First-principles data

| compound | symmetry | system | theory | remark | result |
|---|---|---|---|---|---|
| monoclinic lanthanum zirconium oxide (La<sub>2</sub>Zr<sub>2</sub>O<sub>7</sub>) | C2/m | - | RS-DDH | - | calculated minimum vertical band gap 6.547 eV |
| tetragonal Cs<sub>2</sub>F<sub>4</sub>Sr | I4/mmm | pressurized to 2 GPa | PET-MAD-S 1.6 (machine-learned potential) | without LO-TO splitting | top zone-centre optical mode 411 cm-1 |
| trigonal NbSSe<sub>3</sub>W | P3m1 | - | r2SCAN+rVV10 | - | DOS within ~0.2 eV of E<sub>F</sub> 0.501 states/eV per atom |
| tetragonal AgMg<sub>2</sub>Pt | P4/mmm | - | SevenNet-l3i5 (machine-learned potential) | - | formation energy from the elements -0.6 eV per atom |